Task: estimate the HSE06 on r2SCAN+rVV10 geometries result for a substrate-free Hf0.5Zr0.5O2 film with a thickness of 6 cation layers, cut parallel to the (001) plane of the polar Pca21 crystal ([001] polar axis, layer-by-layer Hf/Zr ordering, H2O adsorption on both faces (1 per face per 26 Å²), faces assigned by as-cut polarity) (remark: not checked against measurements; the film left that phase as it relaxed, and what it became depends on the search).
Answer: slab energy in excess of the bulk crystal and free H2O at 0 K, divided by the total area of both surfaces 0.384 J/m^2 and E_rel w.r.t. monoclinic P21/c bulk and H2O(g) at 0 K 172.8 meV per cation